Computed values

Crystal  Symmetry  Theory  Result
Mn6OF11  Cm, No. 8  r2SCAN+U  oxygen site moment -0.04 μB
BaUI6  Cc, No. 9  r2SCAN+rVV10  uranium site moment 2.08 μB